Li8O16SeTe3 in P2
functional: PBEsol
static dielectric constant: 9.6